First-principles data

formula  case  functional  remark  result
amorphous In-Ga-Zn oxide (In:Ga:Zn = 1:2:1)  In atom (with a share of the trapped electrons; neighbours O at 2.16, 2.23, 2.32 and 2.35 Å; nearest metal Ga at 2.79 Å; 4.42 Å from the defect) at interstitial H (charge -1; as a hydroxyl; nearest metals Zn at 2.5 Å, Zn at 2.5 Å, Zn at 2.5 Å, Ga at 3.2 Å and Ga at 3.2 Å)  r2SCAN ΔSCF  not checked against measurements; a learned potential made the glass; metals trap two of the electrons, and in HSE06 such forms are almost never as stable as charge +1; includes a lasting rearrangement of the glass; without the cell's charged background, about 0.2 eV higher per unit of positive charge  In 3d core-level binding energy shift relative to the In average in the defect-free film -0.35 eV
isolated neutral Sn–Ba atom pair  different orbitals for different spins, lowest state found  scalar-relativistic r2SCAN  -  spin-squared expectation value ⟨S²⟩ at 0.35 Å 0.00; spin-squared expectation value ⟨S²⟩ at 0.4 Å 0.00; spin-squared expectation value ⟨S²⟩ at 0.45 Å 0.00; spin-squared expectation value ⟨S²⟩ at 0.5 Å 0.00; spin-squared expectation value ⟨S²⟩ at 0.6 Å 1.00; spin-squared expectation value ⟨S²⟩ at 0.7 Å 2.01
carbon-doped oxide (SiCOH) with one CH3 per Si (amorphous Si22C22O33H66 model)  reaction Si-O + HCl → Si-Cl + H-O of one molecule with one Si-O bond, minimum encountered when sampling such bonds  rev-vdW-DF2 on r2SCAN+rVV10 geometries  barely checked against measurements; the glass is a bond-switching model; probably about 0.2 eV too low, to judge by coupled cluster on molecules  saddle-point energy (isolated molecule + pristine glass taken as zero) 0.75 eV
cleavage of hydrogen from surface-bound CH3NH, with CH2NH and H both staying adsorbed, on tetragonal MoSi2(112) terminated by silicon  -  rev-vdW-DF2  -  length of the breaking C-H bond in the transition state 1.80 Å; magnitude of the TS imaginary frequency with the slab atoms held fixed 629 cm-1; net QTAIM charge on the adsorbate in the transition state -0.78 e; ZPVE correction to the forward barrier height -0.14 eV